Computed values

r2SCAN+U+rVV10 gives orthorhombic SrMnO4B (Pnma) a magnetic moment per atom of 0.0 μB/atom.